[r2SCAN meta-GGA] a-InZnO (In:Zn = 1:5), nearest metal to an H on metal at an O vacancy holding one H (charge +1) (remark: such values missed their lab check; a learned potential made the glass; some sites include a lasting rearrangement of the glass): absolute ⁶⁷Zn C_Q (mean of 18 sites where that metal is Zn) = 16.1 MHz, smallest magnitude of C_Q = e²qQ/h for ⁶⁷Zn among 18 sites where the species is Zn = 7.5 MHz, upper end of the range of ⁶⁷Zn C_Q magnitudes across 18 sites occupied by zinc = 25.9 MHz, 1σ spread in the magnitude of C_Q(⁶⁷Zn) across 18 Zn sites = 4.9 MHz
[HSE06 on r2SCAN geometries] amorphous multicomponent oxide with In, Ga and Zn cations in a mole ratio of 1:4:1, metal with a share of the trapped electrons at an O vacancy (charge 0) (remark: such values missed their lab check; a learned potential made the glass; some sites include a lasting rearrangement of the glass): absolute ⁶⁷Zn C_Q (mean of 4 sites where that metal is Zn) = 27.2 MHz, smallest magnitude of C_Q = e²qQ/h for ⁶⁷Zn among 4 sites where the species is Zn = 14.9 MHz, upper end of the range of ⁶⁷Zn C_Q magnitudes across 4 sites occupied by zinc = 44.4 MHz, 1σ spread in the magnitude of C_Q(⁶⁷Zn) across 4 Zn sites = 14.7 MHz, mean absolute ⁷¹Ga NQCC (C_Q) across 44 sites where that atom is Ga = 21.8 MHz, smallest absolute ⁷¹Ga NQCC (C_Q) across 44 sites where that atom is Ga = 6.3 MHz
[LAK on r2SCAN geometries] glassy InGaZnO4, metal with a share of the trapped electrons at an O vacancy holding one H (charge -1; with two electrons trapped on metals) (remark: such values missed their lab check; a learned potential made the glass; some sites may ionize in a larger cell; some sites include a lasting rearrangement of the glass; most sites are probably less stable than at charge +1): size of the quadrupole coupling C_Q of ⁶⁷Zn, mean over the 5 sites where it's bonded to 4 O = 13.9 MHz